Computed values

Q: What does r2SCAN give for RbCoTiSe3 (space group P21/m)?
A: The electron m* (∥ b) is 0.52 m₀, the electron effective mass at 13° from [101] is 2.3 m₀ and the electron effective mass at 7° from [10−1] is 10 m₀.

Q: What does r2SCAN give for Y2NCl3 (space group Pbcn)?
A: The m_e* along a is 0.95 m₀, the m_e*[001] is 1.1 m₀ and the electron m* (∥ b) is 2.5 m₀.

Task: estimate the r2SCAN+rVV10 result for CsYCd2Br8 (space group C2/m).
Answer: electron m* (∥ b) 0.44 m₀, m_e* at 10° from a 0.68 m₀ and electron effective mass m_e* at 10° from the (001) normal 0.80 m₀

Task: estimate the r2SCAN+U result for Sm2CoMnO6 (space group P21/c).
Answer: electron effective mass m_e* at 2° from the (001) normal 1.6 m₀, electron m* (∥ b) 1.8 m₀ and m_e* at 2° from a 3.1 m₀

Task: estimate the r2SCAN result for Sc2(HPO3)3 (space group P63/m).
Answer: electron mass m* in the basal (ab) plane 5.7 m₀ and m_e*[001] 1.0 m₀

Q: What does r2SCAN+rVV10 give for AsS (space group C2/m)?
A: The electron m* (∥ b) is 0.16 m₀, the conduction-band effective mass 17° off the bc-plane normal is 0.50 m₀ and the electron effective mass at 17° from the c axis is 1.3 m₀.

Q: What does r2SCAN+rVV10 give for C6H10O3 (space group P32)?
A: The electron mass m* in the basal (ab) plane is 6.0 m₀ and the m_e*[001] is 3.8 m₀.

Q: What does r2SCAN+rVV10 give for C15H14N3O2Pd (space group P-1)?
A: The electron effective mass at 8° from [101] is 5.8 m₀ and the electron effective mass at 21° from [1−10] is 9.5 m₀.